First-principles data

- M-phase (P21/c) HfO2 (-111) film with 6 layers of metal ions and vacuum on both sides, clean surfaces, 2 Sc substituting for Hf and 1 O vacancy per 44 Å² cell, dopants in the subsurface (second) cation layer: PBEsol on r²SCAN+rVV10 geometries (remark: the same calculation in r2SCAN+rVV10 missed its lab check) segregation energy from the film's middle (negative if favorable) -0.085 eV per Sc